Computed values

crystal  symmetry  system  method  remark  result
Rh3In2S2  R-3m, #166  cell and coordinates from the r²SCAN meta-GGA  PBEsol  -  product of bulk resistivity and electron mean free path for current along a, with constant mean free path 20.7 ×10⁻¹⁶ Ω m²; c-axis ρ₀λ figure of merit in the constant-mean-free-path approximation 18.5 ×10⁻¹⁶ Ω m²; ρ×λ figure of merit (constant mean free path, from the isotropic average of the conductivity tensor) 19.9 ×10⁻¹⁶ Ω m²
a-HfO2/a-SiO2 stack  -  Si atom (bonded to 3 O at 1.69 to 1.78 Å; 1.5 Å from the defect's centre; 2.1 Å into the amorphous SiO2 from the interface) at an O vacancy (charge -1; spin moment 1 μB; 3.1 Å into the amorphous SiO2 from the interface) in a stack  HSE06  one small model of the interface  q_Si (IAO, ground state) 0.99 e
Sn–O bond cleavage in Sn(OH)3-OSn(OH)3 (a cluster model of SnO2) by NH3 in aqueous solution  -  microsolvated by 3 extra waters, 1 mol/L etchant, metal binds the entering ligand first  B3LYP-D4/C-PCM  this method missed its lab check; the metal has fewer neighbors than in many solids, so may react far more easily than its film; the metal may hold too few waters; ωB97M-V's barriers on metals are below measured ones; forms with a further bridge, which can be much lower, were left out  ΔG at 25 °C from the lower to the upper of the two points defining the ωB97M-V barrier 53.7 kJ mol⁻¹
reaction (Cp)* → CHCHCHCHCH* on Rh(111) precovered with 4.0 CO per nm²  -  cell cross-section 1.01 nm^2  optB88-vdW//rev-vdW-DF2  not checked against measurements  ΔEr (each adsorbed species calculated separately) 0.57 eV